Simulation summary

Q: What does RPBE//rev-vdW-DF2 give for CH3/Rh(111) (1.01 nm² of surface per periodic cell) (remark: at best metastable in rev-vdW-DF2; a forced packing, past saturation)?
A: The mean adsorption energy per adsorbate (negative if bound) (12.9 per nm²) is -0.31 eV.

Q: What does r2SCAN+rVV10//rev-vdW-DF2 give for AlF/Mo(111) (1.2 nm² of surface per periodic cell) (remark: not checked against measurements)?
A: The mean adsorption energy per adsorbate (negative if bound) (0.8 per nm²) is -3.73 eV, the mean adsorption energy per adsorbate (negative if bound) (3.3 per nm²) is -3.76 eV, the mean adsorption energy per adsorbate (negative if bound) (5.8 per nm²) is -3.67 eV, the mean adsorption energy per adsorbate (negative if bound) (7.5 per nm²) is -3.62 eV, the mean adsorption energy per adsorbate (negative if bound) (9.2 per nm²) is -3.57 eV and the mean adsorption energy per adsorbate (negative if bound) (11.6 per nm²) is -3.55 eV.

Task: estimate the RPBE//rev-vdW-DF2 result for an adlayer of chd on Ru(10-15) (1.69 nm² cell, chd: 1,3-cyclohexadiene) (remark: not checked against measurements; at best metastable in rev-vdW-DF2; a forced packing, past saturation).
Answer: mean adsorption energy per adsorbate (negative if bound) (4.1 per nm²) 0.54 eV

Task: estimate the RPBE//rev-vdW-DF2 result for NO(ads) on CoSi2(110), mixed Co–Si termination (1.21 nm² of surface per periodic cell) (remark: not checked against measurements; the surface itself rearranges).
Answer: mean adsorption energy per adsorbate (negative if bound) (10.7 per nm²) -1.35 eV and mean adsorption energy per adsorbate (negative if bound) (11.5 per nm²) -1.15 eV

Task: estimate the optB88-vdW//rev-vdW-DF2 result for a COD overlayer on Ir(111) (1.61 nm² cell, cod: 1,5-cyclooctadiene) (remark: not checked against measurements).
Answer: mean adsorption energy per adsorbate (negative if bound) (0.6 per nm²) -2.01 eV, mean adsorption energy per adsorbate (negative if bound) (1.2 per nm²) -1.94 eV, mean adsorption energy per adsorbate (negative if bound) (1.9 per nm²) -1.90 eV, mean adsorption energy per adsorbate (negative if bound) (2.5 per nm²) -1.84 eV and mean adsorption energy per adsorbate (negative if bound) (3.1 per nm²) -1.86 eV

Task: estimate the r2SCAN+rVV10//rev-vdW-DF2 result for an adlayer of PF3 on Si-terminated tetragonal MoSi2(112) (1.24 nm² cell) (remark: not checked against measurements; the surface itself rearranges).
Answer: mean adsorption energy per adsorbate (negative if bound) (4.8 per nm²) -0.60 eV

Task: estimate the RPBE//rev-vdW-DF2 result for an adlayer of NO on Al-terminated θ-CuAl2(001) (1.46 nm² cell) (remark: not checked against measurements; the surface itself rearranges; lies above a mixture of thinner and denser layers in rev-vdW-DF2).
Answer: mean adsorption energy per adsorbate (negative if bound) (4.1 per nm²) -2.89 eV

Task: estimate the r2SCAN+rVV10//rev-vdW-DF2 result for an adlayer of PF3 on Mo/N-terminated β-Mo2N(001) (1.08 nm² cell) (remark: not checked against measurements; at best metastable in rev-vdW-DF2).
Answer: mean adsorption energy per adsorbate (negative if bound) (0.9 per nm²) -1.76 eV, mean adsorption energy per adsorbate (negative if bound) (3.7 per nm²) -1.74 eV and mean adsorption energy per adsorbate (negative if bound) (4.6 per nm²) -1.74 eV